DFT results

| Compound | Symmetry | Theory | Result |
|---|---|---|---|
| TaCrC | P4/nmm, No. 129 | r2SCAN meta-GGA | D_calc 11.40 g/cm^3; energy relative to the most stable decomposition products 32 meV atom⁻¹; cohesive energy Ec 6.78 eV atom⁻¹; D(EF) 0.33 per eV per atom |
| MoGeBi | Cccm, No. 66 | r2SCAN+rVV10 | volume 21.8 Å^3/atom |